Computed values

1. polar orthorhombic (Pca21) Hf0.75Zr0.25O2 with Sc on 12.5% of the cation sites and compensating vacancies on 3.12% of the O sites, stress-free, one quasi-random Hf21Zr7Sc4O62 cell, single domain, axis 1 the long one and 3 along the polarization as counted from fluorite: r²SCAN+rVV10 (remark: functionals disagree widely) e33 (clamped-ion) 0.50 C/m², internal-strain part of the piezoelectric stress constant e33 -1.05 C/m²